Compound	Space group	Functional	Result
LiMg2ReN4	Pmn21, No. 31	r2SCAN	effective mass of electrons 2.10 m0
MgCu2Ga3	Immm, No. 71	r2SCAN	absorption cross section per unit volume of a small sphere in water from 400 to 700 nm 9.3 μm²/μm³; absorption cross section per unit volume of a small sphere in water from 700 to 1350 nm 2.6 μm²/μm³
Ni15Al4Ge	P4/mmm, No. 123	r2SCAN	ω_p 3.19 eV; RMS Fermi velocity 2.73 ×10⁵ m/s; ρλ 15.8 ×10⁻¹⁶ Ω m²; lowest Drude plasma frequency 2.64 eV; maximum plasma frequency 3.43 eV; resistivity scaling figure of merit ρλ for the best axis 13.9 ×10⁻¹⁶ Ω m²
SrOsO4	Pbcm	r2SCAN	mean Bader effective charge Q_B of Sr 1.66 e; mean Bader effective charge Q_B of Os 2.55 e; mean Bader effective charge Q_B of O -1.05 e
MgV2Pd9	P4/mmm	r2SCAN	ω_p 3.27 eV; RMS Fermi velocity 2.65 ×10⁵ m/s; ρλ 13.7 ×10⁻¹⁶ Ω m²; lowest Drude plasma frequency 1.92 eV; maximum plasma frequency 3.76 eV; resistivity scaling figure of merit ρλ for the best axis 10.8 ×10⁻¹⁶ Ω m²
tetragonal lithium amide	-	r2SCAN	effective mass of electrons 0.57 m0
Ti5WGa4	P4/mmm, No. 123	r2SCAN	N_3d(E_F) of Ti in states/(eV·Ti atom) 0.55; N_5d(E_F) of W in states/(eV·W atom) 0.37; N_4s(E_F) of Ga in states/(eV·Ga atom) 0.015; N_4p(E_F) of Ga in states/(eV·Ga atom) 0.14
CsPb2F7	Cmmm, No. 65	r2SCAN	DOS at the Fermi level (SOC included) 0.24 per eV per atom